Calculations on Mo1 Ni3 Ru4 (Pmm2) with PET-OMat-S (machine-learned potential) yield a formation energy per atom of 0.10 eV atom⁻¹.